Calculated properties

DFT (PBE) gives AlGaP₂ (No. 25) an E_rel (reference: P4̄m2 ordering, 22% unlike pairs) of 0.625 meV/atom.